With SevenNet-0 (machine-learned potential), we obtain for monoclinic HfTiO in P2/m, no. 10 (periodic 1/1 multilayer) a polycrystalline shear modulus in the Voigt-Reuss-Hill approximation of 75.42 GPa, a VRH Young's modulus of 203.5 GPa, a Poisson's ratio (Hill) of 0.349, an isotropic aggregate VP of 5.754 km/s, a shear sound speed (polycrystalline) of 2.772 km/s and an elastic Debye temperature θD of 388.0 K. Calculations on monoclinic Sr2Cu2AlGaN2 in P21/m, no. 11 (periodic 2/2 multilayer) with PET-MAD-S 1.6 (machine-learned potential) yield a polycrystalline shear modulus in the Voigt-Reuss-Hill approximation of 35.80 GPa, a VRH Young's modulus of 93.56 GPa, a Poisson's ratio (Hill) of 0.307, an isotropic aggregate VP of 4.996 km/s, a shear sound speed (polycrystalline) of 2.637 km/s and an elastic Debye temperature θD of 339.9 K. Calculations on rhombohedral Hf3Zr3PtPd in R3, no. 146 (periodic 1/1 multilayer) with PET-OMat-S (machine-learned potential) yield a polycrystalline shear modulus in the Voigt-Reuss-Hill approximation of 30.27 GPa, a VRH Young's modulus of 83.82 GPa, a maximum zone-centre phonon frequency ω_max of the modelled cell of 223.2 cm⁻¹, a Poisson's ratio (Hill) of 0.385, an isotropic aggregate VP of 3.757 km/s and a shear sound speed (polycrystalline) of 1.627 km/s. With MACE-MPA-0 (machine-learned potential), we obtain for monoclinic Hf2SiGeO8 in P2/c, no. 13 (periodic 2/2 multilayer) a polycrystalline shear modulus in the Voigt-Reuss-Hill approximation of 89.93 GPa, a VRH Young's modulus of 235.8 GPa, a Poisson's ratio (Hill) of 0.311, an isotropic aggregate VP of 6.799 km/s, a shear sound speed (polycrystalline) of 3.561 km/s and an elastic Debye temperature θD of 526.5 K.